Calculated properties

Q: What does DFT-r2SCAN give for Ta₃Os₂ (space group #35)?
A: The magnetic moment is 0.00 μ_B/atom.

Q: What does a search for hops corrected in HSE06 (with a learned potential, which alone relaxed some or all structures) give for cubic perovskite RbUO₃ (remark: here with no correction for the supercell's size)?
A: The HSE06 hydrogen interstitial migration energy for three-dimensional diffusion is 0.623 eV.

Task: estimate the DFT-r2SCAN result for Ag7SeS3 (space group Cm).
Answer: enthalpy of formation -0.08 eV/atom

Q: What does r2SCAN+rVV10 give for CsDyZnTe3 (space group Cmcm) (remark: 4f moments left out)?
A: The magnetic moment is 0.00 μ_B/atom.

Q: What does DFT-r2SCAN give for a Cd₄TeSe₃(0 1 0) slab (space group #25) (remark: on (010), next to Cd and Se)?
A: The r2SCAN energy of H₂ fragments coadsorbed on neighboring sites is 0.51 eV.

Task: estimate the DFT-HSE06 result for Y₆WO₁₂ (space group #148).
Answer: electron Fermi-surface complexity factor calculated with the HSE06 hybrid functional 1.1, HSE06 conduction-band effective mass in the light-mass direction 9.51 mₑ, maximum eigenvalue of the electron effective mass tensor at the HSE06 level 23.53 mₑ, minimum vertical separation between the two lowest conduction bands near the CBM (HSE06) 0.08 eV, assured electron Fermi-surface complexity factor Nv*K* at the HSE06 level 1.1 and assured DOS mass md* for electrons from HSE06 11.22 mₑ

Task: estimate the DFT-r2SCAN result for an InNbO₃(1 1 0) slab (space group #227) (remark: perhaps lowered by a distortion).
Answer: surface energy γ 0.70 J m-2

Task: estimate the DFT-r2SCAN result for LaNiIr (space group Imma).
Answer: B0 148 GPa

Task: estimate the DFT-r2SCAN result for the neutral Cu vacancy in CuGaOS (space group #14).
Answer: change in net magnetic moment per vacancy 0.00 μB

Q: What does DFT-r2SCAN give for a Nb₄Ru(011̄8) slab (space group #166)?
A: The surface energy γ is 2.63 J m-2.

Q: What does DFT-r2SCAN give for BaRh2In5 (space group Immm)?
A: The density is 7.87 g cm⁻³, the ΔE vs. competing phases is 22 meV atom⁻¹, the E_coh per atom is 3.63 eV/atom and the DOS at the Fermi level is 0.50 per eV per atom.

Task: estimate the DFT-r2SCAN result for Rb2Zn3S4 (space group Ibam).
Answer: volume 24.0 Å^3/atom

Task: estimate the r2SCAN+rVV10 result for Sc₄AsS₃ (space group #139).
Answer: particle elongation (Gibbs–Wulff construction) 1, flatness of the minimum-surface-energy crystal shape 1.01, weighted surface energy of the Wulff shape 0.81 J m-2, formation energy of a 5-nanometer particle -1.889 eV/atom, Wulff shape sphericity Ψ 0.81 and area fraction of {001} facets in the Wulff shape 33.6 %

Task: estimate the the study of a defect (r2SCAN, against HSE06's band edges) result for interstitial O in SrNb8O14 (space group Pbam).
Answer: formation energy of the defect with the Fermi level at mid-gap, under growth conditions that favour it 2.32 eV and interstitial E_f at EF = Eg/2 (elemental chemical potential) -1.37 eV

Q: What does DFT-HSE06 give for AlZr₈Ge₇O₃₂ (space group #82)?
A: The calculated bandgap energy is 0.00 eV.

Task: estimate the r2SCAN+rVV10 result for the (100) surface of Sc4Sb3 (space group I-43d).
Answer: surface energy γ 1.13 J m-2